Simulation summary

mBJ run on monoclinic HfO2 (space group P21/c), -0.75% biaxial strain in the (001) plane (remark: doubtful) finished: harmonic mean of the directional hole effective masses = 2.646 m_0
HSE06+D3 run on C14H12Cl6Si2 (space group #2), (001) biaxial strain, ε = +0.5% (remark: doubtful) finished: harmonic mean of the directional hole effective masses = 4.770 m_0
PBEsol run on LuCuO3 (space group #57) finished: harmonic mean of the directional hole effective masses = 1.108 m_0, median optical transition energy = 2.320 eV
HSE06 run on KFeF6 (space group R-3) (remark: doubtful) finished: harmonic mean of the directional hole effective masses = 6.488 m_0